First-principles data

* cubic Rb3CoH6 [Fm-3m, no. 225]: WC average electron effective mass 0.69 m_e
* hexagonal lithium peroxide, (10-10)-plane biaxial strain: -3%: r²SCAN average electron effective mass 0.98 m_e
* BeHgZn2Te4 [R3m]: r²SCAN average electron effective mass 0.10 m_e
* monoclinic InGaAl2BP5 [Cm, no. 8]: r²SCAN average electron effective mass 0.36 m_e
* RbMgNaTe2 [I-4m2]: WC average electron effective mass 0.20 m_e
* monoclinic ordered Ta1.5Nb0.5O5 [Cm, no. 8], (001)-plane biaxial strain: -0.8%: GGA-PBEsol (remark: doubtful) average electron effective mass 0.57 m_e
* monoclinic ZrO2 [P21/c], +4.5% shear strain between [010] and [100]: r²SCAN average electron effective mass 1.77 m_e
* tetragonal Al2GeS [I-42d, no. 122], under 2 GPa pressure: optB88-vdW average electron effective mass 0.33 m_e